{"compound": "hexagonal BaCuGe", "space_group": "P6̄m2", "method": "r2SCAN+SOC", "computed band gap [eV]": 0.00}
{"compound": "trigonal Hg₃Se₂Te", "space_group": "P3m1", "method": "PBEsol", "lowest optical phonon at the zone centre (negative if imaginary) [cm⁻¹]": 18.78}
{"compound": "tetragonal SrSiN₂", "space_group": "I4̄2d", "method": "HSE06", "density [g/cm³]": 4.561, "mean distance to the nearest neighbour [Å]": 1.965, "lattice constant a [Å]": 5.402, "lattice constant c [Å]": 7.172, "mean distance from the Si site to its 4 nearest neighbours [Å]": 1.752}
{"compound": "tetragonal Ti₂NiAl₈", "space_group": "P4/mmm", "method": "HSE06", "volume [Å³/atom]": 15.3}
{"compound": "trigonal TaW₂Mo₂C₅", "space_group": "P3m1", "method": "HSE06", "computed band gap [eV]": 0.00}
{"compound": "orthorhombic ordered PbGe₀.₄Si₀.₆", "space_group": "Imm2", "method": "SG4", "remark": "doubtful: it includes the strain energy of another functional's geometry", "formation energy [eV/atom]": 0.35}
{"compound": "orthorhombic RbK₂F₃", "space_group": "Immm", "method": "PBEsol", "density [g/cm³]": 2.928, "mean distance to the nearest neighbour [Å]": 2.571, "lattice constant a [Å]": 3.725, "lattice constant b [Å]": 5.109, "lattice constant c [Å]": 13.15, "mean distance from the K site to its 5 nearest neighbours [Å]": 2.553}
{"compound": "K2AuBr2Cl2", "space_group": "Cmmm", "system": "-1.5% biaxial strain in the (001) plane", "method": "PET-OMAD-S (machine-learned potential)", "energy relative to the unstrained cell [meV/atom]": 1.474, "mean in-plane stress, positive in tension [GPa]": -0.540}
{"compound": "tetragonal NiPdAu₂In₈", "space_group": "I4/mmm", "method": "HSE06", "bulk modulus [GPa]": 79}
{"compound": "trigonal BeCd₂Te₃", "space_group": "P3m1", "system": "biaxially strained by +1.2% in the (0001) plane", "method": "DD-r2SCANH+SOC", "computed smallest direct gap [eV]": 1.974}
{"compound": "monoclinic SrC₂", "space_group": "C2/m", "system": "using the CaC₂ cell parameters", "method": "DD-r2SCANH", "computed band gap [eV]": 3.83}
{"compound": "BaPd2P2", "space_group": "P4/mmm", "system": "on the lattice of CaPd2P2", "method": "r2SCAN", "density of states within about 0.2 eV of the Fermi level [states/eV per atom]": 0.293, "Drude plasma energy (mean over directions) [eV]": 3.973, "Drude plasma energy (in the basal plane) [eV]": 3.919, "Drude plasma energy (along c) [eV]": 4.080, "resistivity times mean free path, ρλ (mean over directions) [10⁻¹⁶ Ω m²]": 20.94, "resistivity times mean free path, ρλ (in the basal plane) [10⁻¹⁶ Ω m²]": 22.11}
{"compound": "tetragonal ordered Li₀.₅Na₀.₅Cl", "space_group": "I4̄2d", "method": "PBEsol", "remark": "without LO-TO splitting", "highest zone-center phonon frequency [cm-1]": 349}
{"compound": "trigonal Mg₂Al₂S₃Te₂", "space_group": "P3̄m1", "system": "biaxially strained by -1.6% in the (0001) plane", "method": "HSE06+D3", "remark": "without LO-TO splitting", "highest zone-center phonon frequency [cm-1]": 583}
{"compound": "rhombohedral Ga₂Al₂BAs₅", "space_group": "R3m", "system": "biaxially strained by +1.5% in the (101̄0) plane", "method": "r2SCAN50", "volume [Å³/atom]": 20.9}
{"compound": "SrZnCdF6", "space_group": "P312", "method": "PBEsol", "mean electron effective mass [m_e]": 0.55}
{"compound": "tetragonal Y₄LaAl₅", "space_group": "P4/mmm", "method": "HSE06", "computed band gap [eV]": 0.00}
{"compound": "hexagonal TiPdAl", "space_group": "P6₃/mmc", "system": "biaxially strained by +1% in the (0001) plane", "method": "r2SCAN+SOC", "computed band gap [eV]": 0.00}
{"compound": "monoclinic GaSc₂In₂N₅", "space_group": "C2/m", "method": "PBEsol", "remark": "without LO-TO splitting", "highest zone-center phonon frequency [cm-1]": 600}
{"compound": "trigonal Hf₄ZrS₉Te", "space_group": "P3m1", "method": "r2SCAN", "density of states within about 0.4 eV of the Fermi level [states/eV per atom]": 0.173}
{"compound": "C11b Ti₂Pd", "system": "-0.75% uniaxial strain parallel to [100]", "method": "EAM (force field)", "lowest optical phonon at the zone centre (negative if imaginary) [cm⁻¹]": 182.9}
{"compound": "Zr2PdP3", "space_group": "P-4m2", "method": "r2SCAN", "volume [Å³/atom]": 17.3}
{"compound": "tetragonal RaNaSF", "space_group": "P4/nmm", "method": "MS-PBEl", "formation energy [eV/atom]": -2.31}
{"compound": "Cu2CdGeSe3Te", "space_group": "Cm", "system": "+0.5% uniaxial strain along [010]", "method": "PBEsol", "computed band gap [eV]": 0.00}